Q: What does r²SCAN with HSE06 band edges give for K(i) in ordered ZnSe0.25S0.75 in P-43m (ordered alloy, at the chemical-potential limit that minimizes the defect formation energy, μ_K = -1.4 eV referenced to the element) (remark: a lower state may be missing; not checked against measurements)?
A: The ΔE_f(q = +1) with the Fermi energy at the VBM is 1.75 eV and the midgap formation energy is 3.26 eV.

Q: What does r²SCAN+rVV10 with HSE06 band edges give for interstitial Li in Al4Sb3As in P-43m (an ordered alloy, in the growth that favours it most, with chemical potentials relative to the elements of -0.85 eV for Li) (remark: a lower state may be missing; not checked against measurements)?
A: The ΔE_f(q = +1) with the Fermi energy at the VBM is -0.55 eV and the midgap formation energy is 0.16 eV.

Task: estimate the r²SCAN+rVV10 with HSE06 band edges + a hydrogenic model with r²SCAN's band mass result for interstitial B in rock-salt PbSe in Fm-3m (in the growth that favours it most, with chemical potentials relative to the elements of 0 eV for B) (remark: a lower state may be missing; not checked against measurements).
Answer: ΔE_f(q = 0) with the Fermi energy at the VBM 3.42 eV

Task: estimate the r²SCAN with HSE06 band edges result for Br on O's site in alpha-quartz GeO2 in P3121 (in the growth that favours it most, with chemical potentials relative to the elements of -1.08 eV for Br and -2.64 eV for O) (remark: not converged with the cell's size; not checked against measurements).
Answer: ΔE_f(q = +2) with the Fermi energy at the VBM -2.38 eV, ΔE_f(q = +1) with the Fermi energy at the VBM -1.73 eV, ΔE_f(q = -1) with the Fermi energy at the VBM 7.58 eV and midgap formation energy 1.01 eV